1. ZnWN2 (P63/mmc, hexagonal): r2SCAN magnetic moment 0.0 μ_B/atom
2. La2PdGe2 (I41md, tetragonal): r2SCAN magnetic moment 0.1 μ_B/atom
3. Mg4Si2O7(OH)2·H2O (Cm, monoclinic): r2SCAN+rVV10 magnetic moment 0.0 μ_B/atom
4. Na3BO3 (sodium orthoborate) (P63/m, hexagonal), (0001) slab: r2SCAN surface energy γ 0.4 J/m2
5. Ni2Au (P-3, trigonal): r2SCAN ΔHf 0.0 eV per atom
6. Rb6Sr6Lu6Ag2SnTe7O42 (R-3, rhombohedral): r2SCAN V/N 14 Å³/atom
7. In2MoO5 (Cmcm, orthorhombic): r2SCAN+U V/N 14 Å³/atom
8. Fe6CoPt (R-3m, rhombohedral): r2SCAN magnetic moment 2.4 μ_B/atom
9. FeTa2Te6 (C2/m): r2SCAN+rVV10 V/N 30 Å³/atom
10. La2(Te2O5)(SO3)(SO4) (P1, triclinic): r2SCAN+rVV10 magnetic moment 0.0 μ_B/atom
11. Nb3N (Pnma, orthorhombic): r2SCAN ΔHf -0.7 eV per atom
12. BaMoS3 (P-6, hexagonal): r2SCAN calculated energy band gap 0.7 eV
13. LiScTe2 (P-3m1, trigonal): r2SCAN+rVV10 magnetic moment 0.0 μ_B/atom
14. Ca3CuFe2O7 (Pmc21, orthorhombic): r2SCAN+U bulk modulus B0 133 GPa
15. Fe19Ga9O40 (C2): r2SCAN+U V/N 11 Å³/atom
16. BeAl3B6O13(OH)3 (R3m, rhombohedral): HSE06 calculated Eg^dir 8.37 eV